Calculated properties

Within TM, Co2FeZn (P4/mmm) is found to have a net spin moment of 1.32 Bohr magnetons per atom.